Computed values

When polar o-Hf$_{0.5}$Zr$_{0.5}$O$_{2}$ with 12.5% of the cations replaced by Y and 3.12% of the O sites left vacant as compensation ((001) film, biaxial strain ε = -2%, one quasi-random cation arrangement in a Hf$_{14}$Zr$_{14}$Y$_{4}$O$_{62}$ cell) is calculated with r2SCAN+rVV10, the average Z*$_{Born}$(Y) is 3.96 e, the average Z*$_{Born}$(Hf) is 5.16 e, the average Z*$_{Born}$(Zr) is 5.28 e and the average Z*$_{Born}$(O) is -2.61 e.
When Gd-substituted Ga$_{0.75}$Sc$_{0.25}$N in the rocksalt structure (Gd cation-site fraction 4.17%) (zero external stress, random alloy modelled by one Ga$_{34}$Sc$_{12}$Gd$_{2}$N$_{48}$ SQS) is calculated with r2SCAN+rVV10 (remark: this method missed its lab check), the energy referenced to the wurtzite polymorph is 459.2 meV per formula unit.
We ran r2SCAN on an O atom (bonded to 1 In, 1 Ga and 2 Zn; 3.32 Å from the defect) at interstitial H (charge +1; as a hydroxyl; nearest metals Ga at 2.4 Å, Ga at 2.5 Å, In at 2.7 Å, Ga at 2.8 Å and In at 3.5 Å) in InGaZnO$_{4}$ (amorphous, low density, 5.53 g/cm³) (remark: such values missed their lab check; a learned potential made the glass) and found that its ¹⁷O quadrupolar coupling constant C_Q is -3.21 MHz and its asymmetry η$_{Q}$ of the quadrupole coupling tensor is 0.75.
We ran ωB97M-V//ωB97X-D3(BJ) on the gas-phase dissociative electron attachment e⁻ + ZnH(NEtMe) → ZnH⁻ + NEtMe (remark: not checked against measurements) and found that its thermochemical threshold at 0 K is 2.16 eV.
When RuCp2 adsorbed on Ru(0001) precovered with 1.9 (Cp) per nm² (surface cell area 1.59 nm²) is calculated with r2SCAN+rVV10//rev-vdW-DF2 (remark: the same calculation in rev-vdW-DF2 missed its lab check on clean surfaces), the adsorption energy E$_{ads}$ (negative = bound) is -0.76 eV.
We ran r2SCAN + Boltzmann transport with a constant relaxation time on B1 YS (crystal structure from r2SCAN) (remark: this method missed its lab check on Hall coefficients for a constant mean free path) and found that its low-field Hall coefficient R$_{0}$ at T = 295 K is -2.23 ×10⁻¹⁰ m³/C.
We ran DD-PBE0 on r2SCAN geometries on an extra Ni atom in amorphous CaMgSi2O6 (charge +1, Fermi level at mid-gap, mean over cells' lowest sites) (remark: not checked against measurements; a learned potential made the glass) and found that its dissolution energy with respect to a free Ni atom is -2.98 eV.
We ran r2SCAN-D4//ωB97X-D3(BJ) on the entrance-channel complex of the gas-phase MoOF$_{4}$ + SiH$_{3}$OH → MoO(OSiH$_{3}$)F$_{3}$ + HF reaction (singlet; second reactant: a molecular model of a lone silanol, in its smallest model; surface modeled: silica) (remark: not checked against measurements) and found that its enthalpy relative to the separated reactants at 298 K is -61.9 kJ/mol.
We ran PBEsol on the asymmetric 88° grain boundary (0 -1 1)/(2 3 -1) in δ-Ni2Si (remark: not checked against measurements) and found that its grain boundary energy per unit area is 0.62 J m-2.
When 3C-SiC (F-43m) containing 1.5×10²¹ cm⁻³ of substitutional Ga_Si (3.12% of the Si sublattice) (without spin-orbit coupling, periodic arrangement of neutral dopant atoms, undoped bulk r2SCAN cell dimensions) is calculated with HSE06 on r2SCAN geometries (remark: not checked against measurements), the doping-induced shift of the lowest VBM-derived level is -0.614 eV, the spectral weight w of the lowest-lying state split from the VB edge is 10 %, the energy shift upon doping of the second-lowest component of the split valence band maximum is 0.172 eV and the VBM spectral weight (second split component from the bottom) is 88 %.
When an O atom (in C2HF3O2; bonded to C, and to Si of the surface) of reacted CF3COOH (inserted into a surface Si-Si bond) on silicon (100) surface in the 2×1 reconstruction with one hydrogen atom bonded to each dimer atom (at a coverage of 0.85/nm²) is calculated with HSE06 ΔSCF on r2SCAN+rVV10 geometries (remark: other products may be lower), the O 1s BE (vs. E$_{vac}$ of the adsorbate-free surface, one-point calibration to experiment) is 536.72 eV.
We ran ωB97M-V/SMD//B3LYP-D4 with no outer waters on the aqueous equilibrium [ZrCl2(H2O)6]²⁺ + Cl⁻ ⇌ [ZrCl3(H2O)4]⁺ + 2 H2O (remark: this method missed its lab check; the method's mean absolute error on like measurements is 8.1 log units) and found that its log10 of the association constant at 25 °C is 9.4 and its standard Gibbs energy of reaction (Δ$_{r}$G°) at 25 °C is -53.7 kJ/mol.